Calculated properties

Calculations on Zr$_{8}$MnNi (#12) (uniaxial [010] strain of -1.5%) with DFT-PBEsol yield an average DOS within approximately ±0.2 eV of the Fermi level of 1.198 states/eV per atom, an energy difference ΔE with respect to the unstrained lattice of 1.836 meV per atom and a stress along the uniaxial loading direction (positive for tension) of -2.062 GPa. With DFT-HSE06, we obtain for an atomically thin sheet of Nb$_{2}$S$_{3}$Te (ε = +1.6% along the shortest lattice translation, zero transverse strain) a calculated electronic band gap of 0.0 eV. Calculations on B1 KBr with DFT-HSE06 yield a calculated electronic band gap of 5.5 eV. Experiment gives KBr (Fm-3m) a band gap of 7.3 eV (300 K). Calculations on V2WO8 (P1) (P1 order with 75% unlike pairs) with PET-OMat-S (machine-learned potential) yield a shear modulus (VRH average) of 45.51 GPa, a Young's modulus (Voigt–Reuss–Hill average) of 113.9 GPa, a highest Gamma-point phonon wavenumber of the calculated cell of 998.5 cm-1, a ΔE relative to the Cm ordered structure (20% unlike pairs) of 19.28 meV per atom, a ν (Hill average) of 0.251 and a longitudinal sound velocity v$_{l}$ (polycrystalline) of 5.400 km s⁻¹. Calculations on CaPt2AlSi (P4/nmm) with DFT-r2SCAN (remark: without LO-TO splitting) yield an ω$_{max}$(Γ) of 358 cm-1. With HSE06+D3, we obtain for ZrSe$_{3}$ (#11) (uniaxial [001] strain of +0.8%) a calculated minimum vertical band gap of 1.359 eV, an energy difference ΔE with respect to the unstrained lattice of 0.085 meV per atom and a stress along the uniaxial loading direction (positive for tension) of 0.195 GPa. Calculations on Li$_{2}$MgSiS$_{4}$ (#82) with DFT-PBEsol (remark: doubtful) yield a harmonic average of the effective mass of holes over crystal directions of 1.326 m₀. With r2SCAN+rVV10, we obtain for MnFe$_{8}$Pt$_{2}$Pd (#38) (remark: not the ground state; doubtful: the cells may differ in a second way, such as a distortion that only some of them made, so their differences needn't come from the stated change) an average DOS within approximately ±0.4 eV of the Fermi level of 0.725 states/eV per atom. With r2SCAN+D4, we obtain for HgO (P3221) (+1.5% biaxial strain in the (10-10) plane, other dimensions held) an electron effective mass of 1.56 m₀. Calculations on TiTaNbN$_{3}$ (#156) (at a pressure of 9 GPa) with PET-OMat-S (machine-learned potential) yield an atomic volume of 10 Å³/atom. Calculations on In2Ga2SnO8 (C2/m) with DFT-r2SCAN yield an electron effective mass of 0.24 m₀. With PET-OMat-S (machine-learned potential), we obtain for Ti$_{4}$Ru$_{2}$NiAl$_{9}$ (#99) (uniaxial [001] strain of +1%) an atomic volume of 15 Å³/atom. Calculations on MgHfCo2 (Fm-3m) with DFT-PBEsol yield an average DOS within approximately ±0.2 eV of the Fermi level of 0.370 states/eV per atom, an average band velocity magnitude at E$_{F}$ of 3.391 10⁵ m/s, a shear modulus (VRH average) of 81.93 GPa, a Young's modulus (Voigt–Reuss–Hill average) of 208.6 GPa, a stiffness matrix element C11 of 254.7 GPa and a stiffness matrix element C12 of 102.7 GPa. With AM05, we obtain for AuBSe$_{2}$ (#122) a median photon energy hν for optical transitions of 3.576 eV. With r2SCAN+D3(BJ), we obtain for SnZrSe$_{2}$Te$_{2}$ (#8) (under biaxial strain of -3.6% in the (100) plane) an average DOS within approximately ±0.2 eV of the Fermi level of 0.235 states/eV per atom, an energy difference ΔE with respect to the unstrained lattice of 25.99 meV per atom and a mean in-plane stress σ$_{∥}$ (positive = tensile) of -4.093 GPa. With r2SCAN+D3(BJ), we obtain for ZrMo$_{2}$Se$_{8}$ (#164) a formation enthalpy of -0.4 eV/atom.